Calculated properties

We ran r²SCAN on Y₅AgS₈ (space group I4̄, No. 82) and found that its C11 is 118 GPa, its C12 is 22.5 GPa, its C13 is 45.5 GPa, its C33 is 152 GPa, its C44 is 33.0 GPa and its C66 is 10.8 GPa. When Sr₃AlN₃ (space group P6₃/m, No. 176) is calculated with r²SCAN, the C11 is 103 GPa, the C12 is 26.3 GPa, the C13 is 46.5 GPa, the C33 is 133 GPa and the C44 is 38.4 GPa. We ran r2SCAN+U on TiV₃O₈ (space group P1, No. 1) and found that its C45 is 1.3 GPa, its C46 is 1.3 GPa and its C56 is -4.9 GPa. We ran r²SCAN on Ca₂AlRhO₆ (space group P2₁/c, No. 14) and found that its C46 is -4.8 GPa.